Simulation summary

Formula, Space group, System, Method, Result
In₂SSe, "P3m1, #156", "atomically thin sheet, 2 monolayers", PBE+D3(BJ), average nearest-neighbour interatomic distance 2.599 Å; thickness d from the bottommost to the topmost atom 13.48 Å; average layer spacing d_avg 8.206 Å
(11-20) PbSeSnTe surface, "R3m, #160", 8.8 Å thick, PBEsol, average nearest-neighbour interatomic distance 2.842 Å; film thickness (nucleus to nucleus) 6.769 Å; shortest interatomic distance d_min 2.755 Å
Pt2CdZn, P4/mmm, "(110) surface, 4.1 Å film", r2SCAN, average nearest-neighbour interatomic distance 2.699 Å; film thickness (nucleus to nucleus) 2.429 Å; shortest interatomic distance d_min 2.632 Å
Al2AsSb, R3m, "(11-20) surface, 4.2 Å film", r2SCAN, average nearest-neighbour interatomic distance 2.453 Å; film thickness (nucleus to nucleus) 2.895 Å; shortest interatomic distance d_min 2.388 Å
Ir2ZnB2, I4/mmm, "(101) surface, 8.7 Å film", PBE, average nearest-neighbour interatomic distance 2.198 Å; film thickness (nucleus to nucleus) 7.982 Å; shortest interatomic distance d_min 2.045 Å
(001) Mo₅Ti₂ surface, "C2/m, #12", 13.9 Å thick, PBEsol, average nearest-neighbour interatomic distance 2.605 Å; film thickness (nucleus to nucleus) 12.59 Å; shortest interatomic distance d_min 2.451 Å
In₂SeTe, "Cm, #8", "atomically thin sheet, 2 monolayers", r²SCAN+D3(BJ), average nearest-neighbour interatomic distance 2.700 Å; thickness d from the bottommost to the topmost atom 14.48 Å; average layer spacing d_avg 8.769 Å
(111) α-Cr surface, -, 4.9 Å thick, r2SCAN, average nearest-neighbour interatomic distance 2.218 Å; film thickness (nucleus to nucleus) 3.522 Å; shortest interatomic distance d_min 2.178 Å